Computed values

YRhAu2 in I4/mmm | HSE | theoretical bandgap: 0.00 eV
Pb2Cd3S3Te2 in R3m | DFT-LDA (remark: doubtful: it includes the strain energy of another functional's geometry) | formation energy per atom: -0.36 eV/atom